Simulation summary

* In2AlGaAs2Bi2 in Pmm2, (1,1) superlattice: PET-MAD-S 1.6 (machine-learned potential) bulk modulus 48 GPa
* LaYH2O4 in Pm, 1 + 1 superlattice: PBE volume 12 Å³/atom
* Mn3Cu3Sn2 in P-6m2, (1,1) superlattice: MACE-MPA-0 (machine-learned potential) bulk modulus 73 GPa
* Rb2Li2SeS in P4mm, (1,1) superlattice: PBEsol volume 24 Å³/atom
* ordered Sc0.5In0.5N in P3m1, (2,2) superlattice: PBEsol density 5.351 g/cm³, mean distance to the nearest neighbour 2.107 Å, lattice constant a 3.564 Å, mean distance from In to its 4 nearest neighbours 2.158 Å, mean distance from Sc to its 4 nearest neighbours 2.095 Å
* SbAsSSeI2 in P2_1, (2,2) superlattice: HSE06@PBE calculated band gap 1.9 eV
* HgZnSeTe in Pmm2: PBE volume 30 Å³/atom
* TiTaWVC2 in Pm, 1 + 1 superlattice: PET-MAD-S 1.6 (machine-learned potential) bulk modulus 237 GPa